Simulation summary

[r²SCAN on r²SCAN+rVV10 geometries] (101)-oriented α-cristobalite SiO2 with a single-silanol surface concentration of 4.9 × 10¹⁴ cm⁻², C atom (in C10H16, which has no bond to the surface; bonded to 3 C; one of 4 alike) of reacted Sr(C5Me5)2 (split into C10H15Sr (on O) and C10H16 (with H from the slab, with no bond to the surface)), at a coverage of 0.61/nm² (remark: other products may be lower): net Bader charge of the carbon atom in the ground state = 0.04 e, Bader charge on core-ionised C, counting the hole's positive charge = -1.20 e, Bader electrons gained by the adsorbate upon core-hole creation (overestimates the charge transfer) = 0.06, range of initial-state C 1s core-level shifts among like atoms (max − min) = 0.29 eV